[HSE] GaPBr (space group R-3m): calculated minimum direct band gap = 1.52 eV, calculated E_gap with SO coupling = 1.43 eV
[r2SCAN+rVV10] ordered Hg0.5Zn0.5Te (space group Pmn21): ∂E_g/∂p = 71.9 meV/GPa, calculated derivative of the band gap with respect to ln V = -3.38 eV, calculated derivative of the smallest direct gap with respect to ln V = -3.38 eV, bulk modulus = 47.1 GPa
[r²SCAN] LaMgCuSn2 (space group I-4m2): ε_2 at 3 eV excluding the intraband (Drude) term = 14, ε_2 at 5 eV excluding the intraband (Drude) term = 8.7
[r2SCAN+rVV10] Cs2NaGdCl6 (space group Fm-3m), 155Gd Mössbauer spectrum: Gd isomer shift relative to the SmPd3 source = 0.50 mm/s, e²qQ for Gd = 0.00 mm/s